## PbBi2Si3O9(TeO3) (P213)
DFT-r2SCAN results
net magnetization: 0.00 Bohr magnetons per atom

## As1 Bi1 Cd1 Cs2 Sr1 (Pmc2_1, no. 26)
r2SCAN+rVV10 results
net magnetization: 0.00 Bohr magnetons per atom

## Al6 C4 Mn1 (P-3m1, no. 164)
DFT-r2SCAN results
net magnetization: 0.00 Bohr magnetons per atom

## stetindite (CeSiO4)
DFT-HSE06 results
net magnetization: 0.00 Bohr magnetons per atom

## Cl2 H1 P5 Pt5 S5 (Pc, no. 7)
DFT-r2SCAN results
net magnetization: 0.00 Bohr magnetons per atom

## Ho1 S2 Tl1 (R-3m, no. 166)
r2SCAN+rVV10 results
remark: 4f moments left out
net magnetization: 0.00 Bohr magnetons per atom

## As1 Ga1 Si1 (P2_12_12_1, no. 19)
r2SCANh results
net magnetization: 0.00 Bohr magnetons per atom

## Co2 Si1 (Pnma, no. 62)
DFT-r2SCAN results
net magnetization: 0.51 Bohr magnetons per atom